Calculated properties

We ran ωB97M-V//ωB97X-D3(BJ) on the encounter complex for gas-phase conversion of Pt(CH2CHCH2)2 and AlCl3 into Pt(CH2CHCH2)Cl and Al(CH2CHCH2)Cl2 by ligand exchange (singlet) (remark: not checked against measurements) and found that its enthalpy at 298 K with respect to the infinitely separated reactants is -95.6 kJ/mol.
We ran ωB97M-V//ωB97X-D3(BJ) on the W(C$_2$H$_5$)Cl$_5$···Zn(C$_2$H$_5$)Cl product complex formed by gas-phase ligand exchange between WCl$_6$ and Zn(C$_2$H$_5$)$_2$ (singlet state) (remark: not checked against measurements) and found that its enthalpy at 298 K with respect to the infinitely separated reactants is -112.1 kJ/mol.
We ran ωB97M-V//ωB97X-D3(BJ) on the product complex of the gas-phase ligand exchange SiH2Cl2 + AlI3 → SiH2ClI + AlClI2 (singlet) (remark: not checked against measurements) and found that its enthalpy at 298 K with respect to the infinitely separated reactants is -34.3 kJ/mol.
When the post-reactive complex for TaI5 + AlCl3 → TaClI4 + AlCl2I (ligand exchange, gas phase) (singlet) is calculated with r²SCAN-D4//ωB97X-D3(BJ) (remark: not checked against measurements), the enthalpy at 298 K with respect to the infinitely separated reactants is -90.1 kJ/mol.
We ran r²SCAN-D4//ωB97X-D3(BJ) on the Rh(CH$_2$CHCH$_2$)$_2$Cl···SiCl$_3$CH$_2$CHCH$_2$ product complex formed by gas-phase ligand exchange between Rh(CH$_2$CHCH$_2$)$_3$ and SiCl$_4$ (singlet state) (remark: not checked against measurements) and found that its enthalpy at 298 K with respect to the infinitely separated reactants is -32.0 kJ/mol.
When the product complex of the gas-phase silylation Hf(CH3O)4 + SiH4 → Hf(CH3O)3(SiH3) + CH3OH (singlet) is calculated with ωB97M-V//ωB97X-D3(BJ) (remark: not checked against measurements), the enthalpy at 298 K with respect to the infinitely separated reactants is 101.8 kJ/mol.
When the reactant complex of the gas-phase insertion Pt(CH3)2(cod) + SiF2 → Pt(SiF2CH3)(CH3)(cod) (singlet; cod: 1,5-cyclooctadiene) is calculated with PBE0-D3(BJ)//ωB97X-D3(BJ) (remark: not checked against measurements), the enthalpy at 298 K with respect to the infinitely separated reactants is -58.6 kJ/mol.
We ran ωB97M-V//ωB97X-D3(BJ) on the association complex formed by WF$_6$ and Al(CH$_3$)$_2$Cl in the gas phase before they exchange ligands to yield WClF$_5$ and Al(CH$_3$)$_2$F (singlet state) (remark: not checked against measurements) and found that its enthalpy at 298 K with respect to the infinitely separated reactants is -21.7 kJ/mol.